HSE06 run on In3Se2S2 [No. 74] finished: formation energy = -0.56 eV atom⁻¹
r2SCAN run on Sc5Pd4Zn [No. 123] finished: electronic DOS in a window of about ±0.2 eV centered on the Fermi energy = 0.645 states/eV per atom